{"formula": "interstitial-site O at the 70° asymmetric boundary joining (10 -6 -4 1) and (8 -6 -2 -9) grain surfaces in Ru (hcp)", "case": "rank 11 among 137 sites, lowest MLIP energy first, solute density 0.99 nm⁻²", "xc": "RPBE", "remark": "not checked against measurements", "ΔE_seg (reference: solute at its most stable site in bulk Ru, negative = favourable) [eV]": -2.05}